First-principles data

## hexagonal NbMnGe (niobium manganese germanide) [P-62m, #189]
PBE results
E<sub>f</sub>: -0.4 eV/atom